Within binary-encounter-Bethe (BEB) theory on G0W0 levels//ωB97X-D3(BJ), gaseous Ta(OEt)5 (name: pentaethoxotantalum) (remark: not checked against measurements) is found to have an ionization rate constant Kiz for Maxwellian electrons at Te = 2 eV of 8.4e-16 m³/s, an ionization rate constant Kiz for Maxwellian electrons at Te = 3 eV of 7.5e-15 m³/s, an ionization rate constant Kiz for Maxwellian electrons at Te = 5 eV of 5.2e-14 m³/s and an ionization rate constant Kiz for Maxwellian electrons at Te = 10 eV of 2.9e-13 m³/s.

Within binary-encounter-Bethe (BEB) theory on G0W0 levels//ωB97X-D3(BJ), gaseous IrH(chd) (name: (1,3-cyclohexadiene)hydridoiridium) (remark: not checked against measurements) is found to have an ionization rate constant Kiz for Maxwellian electrons at Te = 2 eV of 1.4e-15 m³/s, an ionization rate constant Kiz for Maxwellian electrons at Te = 3 eV of 8.5e-15 m³/s, an ionization rate constant Kiz for Maxwellian electrons at Te = 5 eV of 4.4e-14 m³/s and an ionization rate constant Kiz for Maxwellian electrons at Te = 10 eV of 1.9e-13 m³/s.

gaseous RhF2Cl (name: chlorodifluororhodium) was studied in binary-encounter-Bethe (BEB) theory on G0W0 levels//ωB97X-D3(BJ) (remark: not checked against measurements), where its ionization rate constant Kiz for Maxwellian electrons at Te = 2 eV equals 1.3e-16 m³/s, its ionization rate constant Kiz for Maxwellian electrons at Te = 3 eV equals 1.4e-15 m³/s, its ionization rate constant Kiz for Maxwellian electrons at Te = 5 eV equals 1.1e-14 m³/s and its ionization rate constant Kiz for Maxwellian electrons at Te = 10 eV equals 6.3e-14 m³/s.